Crystal; Space group; Theory; Remark; Enthalpy of formation [eV per atom]
Ag6Au5Sb3; P3m1, No. 156; PBE; doubtful: it includes the strain energy of another functional's geometry; 0.18
L12 NbRu3; -; PBEsol; -; -0.13
Cs2CuBiCl6; P4/mmm; PBE; -; -1.29
ordered HgS0.5Te0.5; P3m1, No. 156; PBE; -; -0.17